First-principles data

Calculations on In3GaP2Bi2 in Amm2 with CAM-B3LYP yield a calculated energy band gap of 0.94 eV.
With r²SCAN, we obtain for Sc₂SeTe₂ in R-3m ((0001)-plane biaxial strain: +0.8%) a calculated smallest valence-to-conduction band gap at the same k-point of 1.333 eV.
With vdW-DF-C09, we obtain for AgCN in R3m a bulk modulus of 48 GPa.
Calculations on InGa₅P₂Sb₄ in P3m1 (in the InGa₅P₂As₄ lattice) with PBEsol yield an average DOS within approximately ±0.4 eV of the Fermi level of 0.111 states/eV per atom.
With SevenNet-0 (machine-learned potential), we obtain for CuCr₂SnO₆ in R3 a bulk modulus of 130 GPa.
With MS1, we obtain for CaPbY₄O₈ in F-43m a V/N of 16.5 Å^3/atom.
With LDA, we obtain for CaMn2P2 in I4/mmm (no spin) (remark: doubtful: it includes the strain energy of another functional's geometry) an energy referenced to the solution from a ferromagnetic initial guess of 11.40 meV per Mn atom.
Calculations on RbMgCuTe₂ in I-4m2 (+2% [110] uniaxial strain) with PBEsol (remark: doubtful) yield a direction-averaged hole mass m_h (harmonic mean) of 0.526 m_e.